We ran PET-OMat-S (machine-learned potential) on full-Heusler TiCo2Ge and found that its volume is 12.4 Å³/atom.
When unstrained Ni3Al (L12, Pm-3m) is measured, the saturation moment per atom is 0.0575 μB. We ran optB86b-vdW+SOC on gamma′-trinickel aluminide (+1.6% biaxial strain in (001), no Poisson relaxation) and found that its total magnetic moment per atom is 0.17 μB/atom.
When ordered Mg0.4Cd0.6Te (I-4m2) (+0.8% [100] uniaxial strain) is calculated with WC, the volume is 33.8 Å³/atom.
When YFClI (R3m) is calculated with r2SCAN+D3(BJ), the lowest zone-centre optic mode frequency (negative when imaginary) is 89.42 1/cm.
We ran HSE06 on EuLa2Ga3 (P4/mmm) and found that its total magnetic moment per atom is 1.20 μB/atom.
When Ni2NbPO7 (Cm) is calculated with HSE06 (remark: not the ground state), the formation energy per atom is -2.16 eV per atom.
When MoCo2 (Fd-3m) is calculated with r²SCAN, the DOS near EF (about ±0.2 eV) is 0.948 states/eV per atom, the spin polarization ratio near the Fermi energy is -28.52 % and the largest single-site spin moment (m_max) is 1.929 Bohr magnetons.
When TaW4 (I4/mmm) is calculated with LDA, the DOS near EF (about ±0.2 eV) is 0.327 states/eV per atom.
We ran r²SCAN on HgGa4Sb4Te (R3m) and found that its a is 4.379 Å, its cell length c is 54.23 Å, its D_calc is 6.052 g/cm³, its mean distance to the closest neighbouring atom is 2.663 Å, its min. Ga–1NN distance is 2.633 Å and its d_max from Ga to its first coordination shell is 2.672 Å.
When In4AlP4As (I-4m2) is calculated with DD-r2SCANH, the calculated electronic band gap is 1.66 eV.
We ran GGA-PBEsol on Zr2TiPd3Zn6 (Imm2) and found that its DOS near EF (about ±0.4 eV) is 0.447 states/eV per atom, its shear modulus (VRH average) is 34.99 GPa, its VRH-averaged elastic modulus E is 96.93 GPa, its highest Gamma-point phonon wavenumber of the calculated cell is 268.4 1/cm, its enthalpy of mixing ΔH_mix from the F-43m end members TiPdZn2 and ZrPdZn2 is -0.845 meV atom⁻¹ and its isotropic Poisson ratio (VRH) is 0.385.
When Ta8Ga (I4/mmm) is calculated with AM05, the DOS near EF (about ±0.2 eV) is 0.968 states/eV per atom.
When ordered Mg0.5Zn0.5Se (R-3m) is calculated with HSE06 (remark: without LO-TO splitting), the highest phonon wavenumber at q = 0 (without LO–TO splitting) is 274 1/cm.
When Ta2AlCo5 (C222) (+2.4% uniaxial strain along [100], other dimensions held) is calculated with GGA-PBEsol, the total magnetic moment per atom is 0.24 μB/atom.
When ZrTiTa2Si2 (P4mm) is calculated with revTPSS, the volume is 17.1 Å³/atom.
We ran HSE06+D3(BJ) on 3R-niobium diselenide (R3m) and found that its DOS near EF (about ±0.2 eV) is 0.677 states/eV per atom and its average Fermi velocity is 3.351 10⁵ m/s.
When MgCd3SSe3 (R3m) is calculated with GGA-PBEsol, the average electron effective mass is 0.10 m_e.
When Y4Ir2AgAuC2 (I4/mmm) is calculated with TPSS, the DOS near EF (about ±0.2 eV) is 0.319 states/eV per atom.
In experiments on ZnGeN2 (Pna21), the band gap is 3.2 eV. We ran HSE06 on zinc germanium nitride (ZnGeN2) (R3m) and found that its calculated lowest direct bandgap is 0.547 eV.
We ran HSE06 on HfTiSi2C4 (P3m1) and found that its average electron effective mass is 0.58 m_e.
When MgIrZn2 (I-4m2) is calculated with PET-OMat-S (machine-learned potential), the single-crystal elastic constant C44 is 62.45 GPa and the isotropic Poisson ratio (VRH) is 0.334.
When BaCo2GeP (I4mm) is calculated with GGA-PBEsol, the lowest zone-centre optic mode frequency (negative when imaginary) is 99.85 1/cm, the ρab (phonon-limited, 300 K) is 22.08 uOhm cm, the ρph(300 K) along c is 37.86 uOhm cm, the dimensionless electron–phonon coupling λel-ph is 0.293 and the mean free path of electrons at room temperature is 7.322 nm.
When Ba4Po3Te (Pm-3m) is calculated with r²SCAN, the D_calc is 5.871 g/cm³, the mean distance to the closest neighbouring atom is 3.586 Å, the a is 7.171 Å, the Po–neighbour distance averaged over the 6 closest atoms is 3.586 Å and the Te–neighbour distance averaged over the 6 closest atoms is 3.586 Å.
We ran HSE06 on CaAuP (P63/mmc) (remark: without LO-TO splitting) and found that its highest phonon wavenumber at q = 0 (without LO–TO splitting) is 235 1/cm.